Computed values

1. yttrium fluoride (P63/m, #176), temp. 600 K: r²SCAN κ_lat 3.6 W/m-K, isotopically pure lattice thermal conductivity 3.6 W/m-K, lattice thermal conductivity at a crystallite size of 100 nm 3.0 W/m-K, lattice thermal diffusivity α_L 1.2 mm²/s, C_V 2.97 MJ/(m³ K), heat-capacity-weighted relative anharmonic linewidth (% of phonon frequency) 4.6
2. Ac2SrH4S2 (I4/mmm, #139), temp. 300 K: r²SCAN median MFP of heat-carrying phonons 58 nm, median heat-carrier speed 2.2 km/s, median relaxation time τ of the heat carriers 26 ps
3. strontium aluminum ruthenium oxide (Sr4AlRuO8) (Cmmm, #65): r2SCAN and HSE06 highest infrared-active longitudinal optical mode frequency 755 cm^-1
4. strontium lanthanum ruthenium germanide (SrLaRu2Ge2) (P4mm, #99): r²SCAN electron–phonon coupling constant λ 0.40, partial λ of the lowest three phonon branches relative to λ_tot 37 %, T_c 0.22 K, anisotropic T_c 0.27 K, McMillan T_c 0.27 K, critical temperature T_c estimated with the Allen–Dynes equation 0.27 K
5. cesium zinc chloride (Cs3ZnCl5) (I4/mcm, #140): r2SCAN+rVV10 maximum phonon frequency 310 cm^-1, highest LO phonon frequency at Γ 310 cm^-1, mean vibrational frequency 113 cm^-1, Debye temperature Θ_D based on the mean phonon frequency ⟨ω⟩ 217 K, largest frequency gap in the phonon band structure 136 cm^-1, vibrational zero-point energy 21.1 meV per atom
6. SrCa3Sn2 intermetallic (Pmc21, #26): r2SCAN + spin-orbit coupling (remark: The undoped crystal's own electrons and holes change the coefficient by 10 μV/K or more up to 10¹⁸ per cm³ at 600 K and up to 10¹⁹ at 900 K, and the second set's often at heavier doping and lower temperature too. Those values, of which some even have their sign reversed, hang on the gap, and on giving electrons and holes the same relaxation time. r2SCAN usually makes a gap too narrow. HSE06 gives these bands a gap of 0.57 eV) thermopower S (undoped, a direction, 300 K) -829 uV/K, thermopower S (undoped, a direction, 600 K) -473 uV/K, thermopower S (undoped, a direction, 900 K) -346 uV/K, intrinsic S_bb(300 K) -380 uV/K, intrinsic S_bb(600 K) -304 uV/K, intrinsic S_bb(900 K) -278 uV/K
7. barium calcium magnesium telluride (BaCaMgTe3) (Cmcm, #63), electrons in the conduction band: r2SCAN + spin-orbit coupling Seebeck coefficient at 600 K and a carrier concentration of 1e+18 cm⁻³ -486 uV/K, Seebeck coefficient at 600 K and a carrier concentration of 1e+19 cm⁻³ -291 uV/K, Seebeck coefficient at 600 K and a carrier concentration of 1e+20 cm⁻³ -120 uV/K
8. Zn3As2O6 (P21/c): r²SCAN root-mean-square displacement of zinc atoms along a at 298 K 0.118 Å, b-axis RMS displacement of Zn at 298 K 0.102 Å, root mean square atomic displacement (Zn, ∥ c, 298 K) 0.112 Å, root-mean-square displacement of arsenic atoms along a at 298 K 0.105 Å, b-axis RMS displacement of As at 298 K 0.101 Å, root mean square atomic displacement (As, ∥ c, 298 K) 0.103 Å